First-principles data

When a missing Ba atom (v_Ba) in Ba2 F6 Zn1 [I4/mmm] (at the chemical potential limit most favorable to the defect) is calculated with r²SCAN with HSE06 band edges (remark: further charges may be stable), the formation energy with the Fermi level at midgap is -2.08 eV.
We ran r²SCAN with HSE06 band edges on a missing Zn atom (v_Zn) in Cd1 S2 Zn1 [P-4m2] (at the chemical potential limit most favorable to the defect) (remark: further charges may be stable) and found that its formation energy with the Fermi level at midgap is 1.80 eV.
We ran r²SCAN+rVV10 with HSE06 band edges on As vacancy in Li2Ba2SbAs [P-6m2] (in the growth that favours it most) and found that its formation energy with the Fermi level at midgap is 0.42 eV.
When a Hg antisite on the Zn site (Hg_Zn) in Hg1 Te3 Zn2 [Cc] (4a site at x = 0.0, y = 0.25, z = 0.5, growth conditions giving the lowest defect formation energy) is calculated with r²SCAN+rVV10 with HSE06 band edges, the formation energy with the Fermi level at midgap is 0.04 eV.
We ran r²SCAN with HSE06 band edges on a La dopant on a Ti site (La_Ti) in cubic SrTiO3 (at the chemical potential limit most favorable to the defect) (remark: The perfect crystal gains by a distortion that a defect or a carrier set off in another calculation, so it is probably unstable at 0 K, and these numbers are for the undistorted form) and found that its formation energy with the Fermi level at midgap is 3.07 eV.
When a F dopant on an O site (F_O) in Co1 Nb1 O4 [C2/m] (Wyckoff position 4i (0.14, 0, 0.03), chemical potentials set by the decomposition products) is calculated with r²SCAN with HSE06 band edges (remark: further charges may be stable), the formation energy with the Fermi level at midgap is 0.53 eV.
We ran r²SCAN with HSE06 band edges on a Cl dopant on an O site (Cl_O) in Ge3 O8 Si1 [P3_221] (Wyckoff 6c, x = 0.19, y = 0.55, z = 0.92, in the chemical potential limit that most favors the defect) (remark: further charges may be stable) and found that its formation energy with the Fermi level at midgap is 0.93 eV.
When a Fe dopant on a Mg site (Fe_Mg) in Mg1 Se2 Zn1 [R3m] (at the chemical potential limit most favorable to the defect) is calculated with r²SCAN+rVV10 with HSE06 band edges, the formation energy with the Fermi level at midgap is 0.33 eV.
We ran r²SCAN with HSE06 band edges on a N dopant on an O site (N_O) in rhombohedral perovskite LaGaO3 (at the chemical potential limit most favorable to the defect) and found that its formation energy with the Fermi level at midgap is 1.97 eV.
We ran r²SCAN with HSE06 band edges on a missing As atom (v_As) in As1 Ga1 S1 Zn1 [R3m] (at the chemical potential limit most favorable to the defect) (remark: further charges may be stable) and found that its formation energy with the Fermi level at midgap is 2.38 eV.
When a missing Pb atom (v_Pb) in B2 O5 Pb2 [P1] (1a site at x = 0.57, y = 0.95, z = 0.86, growth conditions giving the lowest defect formation energy) is calculated with r²SCAN with HSE06 band edges (remark: further charges may be stable), the formation energy with the Fermi level at midgap is 1.17 eV.
We ran r²SCAN with HSE06 band edges on a missing Mg atom (v_Mg) in Ge1 Mg2 N4 Sn1 [Pmn2_1] (chemical potentials set by the host's decomposition products) and found that its formation energy with the Fermi level at midgap is 5.65 eV.
We ran r²SCAN with HSE06 band edges on a N dopant on a S site (N_S) in B2 C1 S1 [I-42d] (at the chemical potential limit most favorable to the defect) and found that its formation energy with the Fermi level at midgap is 1.55 eV.
When Cl on O's site in post-perovskite MgGeO3 [Cmcm] (site 8f at 0 0.37 0.56, in the growth that favours it most) is calculated with r²SCAN with HSE06 band edges (remark: further charges may be stable), the formation energy with the Fermi level at midgap is 2.04 eV.
When a missing As atom (v_As) in chalcopyrite ZnSiAs2 [I-42d] (at the chemical potential limit most favorable to the defect) is calculated with r²SCAN with HSE06 band edges, the formation energy with the Fermi level at midgap is 2.22 eV.
When an interstitial H atom (H_i) in B2 Bi1 F1 O4 [P3_2] (at the chemical potential limit most favorable to the defect) is calculated with r²SCAN with HSE06 band edges (remark: further charges may be stable), the formation energy with the Fermi level at midgap is 1.09 eV.
We ran r²SCAN+rVV10 with HSE06 band edges on interstitial S (S_i) in La2 S3 [Pnma] (at the chemical potential limit most favorable to the defect) and found that its formation energy with the Fermi level at midgap is 1.81 eV.
We ran r²SCAN with HSE06 band edges on O vacancy in GeSiO4 [P3121] (site 6c at 0.11 0.7 0.28, in the growth that favours it most) (remark: further charges may be stable) and found that its formation energy with the Fermi level at midgap is 1.55 eV.
We ran r²SCAN with HSE06 band edges on a Sn dopant on an As site (Sn_As) in As2 Rh1 [P2_1/c] (4e (0.34, 0.63, 0.13), under optimal growth conditions for forming this defect) and found that its formation energy with the Fermi level at midgap is 0.47 eV.
When a Li dopant on a Cd site (Li_Cd) in Cd1 Cu2 Ge1 S3 Se1 [Cm] (at the chemical potential limit most favorable to the defect) is calculated with r²SCAN with HSE06 band edges, the formation energy with the Fermi level at midgap is 0.22 eV.
When an interstitial H atom (H_i) in Ba1 Ca2 Mg1 O8 Si2 [P-3] (at the chemical potential limit most favorable to the defect) is calculated with r²SCAN with HSE06 band edges, the formation energy with the Fermi level at midgap is 1.21 eV.
When a missing La atom (v_La) in tetragonal LaOF (at the chemical potential limit most favorable to the defect) is calculated with r²SCAN with HSE06 band edges, the formation energy with the Fermi level at midgap is 0.87 eV.
When a B dopant on an Y site (B_Y) in cubic Y2O3 (8a site at x = 0, y = 0, z = 0, growth conditions giving the lowest defect formation energy) is calculated with r²SCAN with HSE06 band edges (remark: further charges may be stable), the formation energy with the Fermi level at midgap is 3.19 eV.
When F on Se's site in Sc3In3ZrSe8 [R-3m] (site 6c at 0 0 0.23, in the growth that favours it most) is calculated with r²SCAN+rVV10 with HSE06 band edges, the formation energy with the Fermi level at midgap is 1.23 eV.
When a Mg dopant on an Y site (Mg_Y) in Ca1 O4 Y2 [Cmcm] (at the chemical potential limit most favorable to the defect) is calculated with r²SCAN with HSE06 band edges, the formation energy with the Fermi level at midgap is 0.34 eV.
When O on Ge's site in Sr3GeO [Pnma] (in the growth that favours it most) is calculated with r²SCAN+rVV10 with HSE06 band edges (remark: further charges may be stable), the formation energy with the Fermi level at midgap is 1.95 eV.
We ran r²SCAN+rVV10 with HSE06 band edges on a F dopant on a Te site (F_Te) in Cd4 Se1 Te3 [P-43m] (at the chemical potential limit most favorable to the defect) and found that its formation energy with the Fermi level at midgap is 1.12 eV.
When O on Se's site in SiSe2 [P21/c] (site 4e at 0.49 0.19 0.73, in the growth that favours it most) is calculated with r²SCAN+rVV10 with HSE06 band edges, the formation energy with the Fermi level at midgap is 0.74 eV.
When a N dopant on a S site (N_S) in rocksalt MgS [Fm-3m] (at the chemical potential limit most favorable to the defect) is calculated with r²SCAN with HSE06 band edges, the formation energy with the Fermi level at midgap is 1.20 eV.
When an In antisite on the Ga site (In_Ga) in Ga1 In1 O4 Zn1 [Cmcm] (at the chemical potential limit most favorable to the defect) is calculated with r²SCAN with HSE06 band edges, the formation energy with the Fermi level at midgap is 0.65 eV.
When an interstitial H atom (H_i) in Bi4 O11 V2 [P-1] (at the chemical potential limit most favorable to the defect) is calculated with r²SCAN with HSE06 band edges, the formation energy with the Fermi level at midgap is 0.05 eV.
When O vacancy in NaPO3NH3 [P63] (in equilibrium with the phases into which the crystal would decompose) is calculated with r²SCAN with HSE06 band edges (remark: further charges may be stable), the formation energy with the Fermi level at midgap is 1.49 eV.